First-principles data

YbNiAl in P-62m was studied in r²SCAN, where its electron-phonon coupling parameter λep equals 0.34, its proportion of the total e-ph coupling strength λ carried by the three lowest-lying branches equals 17 %, its superconducting Tc equals 0.00 K, its superconducting critical temperature Tc (anisotropic calculation) equals 0.14 K, its phonon-enhanced Sommerfeld coefficient equals 12 mJ/(K² mol of formula units) and its total DOS at the Fermi level (both spins) equals 1.23 per eV per atom.
Electron transport in AgSeF5 in Cc, #9 was studied in HSE06 + SOC, where its peak τ-scaled power factor σS²/τ at 300 K equals 9.5 ×10¹⁰ W/(m K² s), its peak τ-scaled power factor σS²/τ at 600 K equals 20 ×10¹⁰ W/(m K² s) and its peak τ-scaled power factor σS²/τ at 900 K equals 26 ×10¹⁰ W/(m K² s).
Within r2SCAN+U+rVV10, Ti3SeCl7 in P3, #143 (T/K = 300) is found to have a lattice contribution to the thermal conductivity of 3.0 W m-1 K-1, a monoisotopic lattice thermal conductivity of 3.0 W m-1 K-1, a κ_lat (grain size 100 nm) of 2.2 W m-1 K-1, a phonon thermal diffusivity of 1.8 mm²/s, a CV of 1.61 MJ/(m³ K) and a heat-capacity-weighted anharmonic linewidth (% of frequency) of 1.8.
Within HSE06 + SOC, holes in the valence band of ordered Ba0.75Sr0.25TiO3 in I4mm, #107 is found to have a peak τ-scaled power factor σS²/τ at 300 K of 13 ×10¹⁰ W/(m K² s), a peak τ-scaled power factor σS²/τ at 600 K of 29 ×10¹⁰ W/(m K² s) and a peak τ-scaled power factor σS²/τ at 900 K of 48 ×10¹⁰ W/(m K² s).
Within r2SCAN + SOC, electrons in ZrPtGe in Pnma (remark: The undoped crystal's own electrons and holes change the coefficient by 10 μV/K or more up to 10²⁰ per cm³ at 300 K, up to 10²⁰ at 600 K and up to 10²¹ at 900 K, and the second set's often at heavier doping and lower temperature too. Those values hang on the overlap, and on giving electrons and holes the same relaxation time. HSE06 gives these bands no gap) is found to have a 900 K Seebeck coefficient when doped to 1e+18 carriers per cubic centimeter of -22 uV/K, a 900 K Seebeck coefficient when doped to 1e+19 carriers per cubic centimeter of -23 uV/K, a 900 K Seebeck coefficient when doped to 1e+20 carriers per cubic centimeter of -32 uV/K and a 900 K Seebeck coefficient when doped to 1e+21 carriers per cubic centimeter of -74 uV/K.
Within r²SCAN, Zn2SnS4 in I-42m is found to have an ωLO,max of 375 cm⁻¹.
Mg2Ni3O8 in C2/m (at 600 K) was studied in r2SCAN+U, where its phonon frequency at which cumulative κ_lat reaches 50% of the total equals 105 cm⁻¹ and its phonon frequency at which cumulative κ_lat reaches 90% of the total equals 251 cm⁻¹.
Within r²SCAN, ZrBaTeO6 in P-31c, #163 is found to have an ωLO,max of 706 cm⁻¹.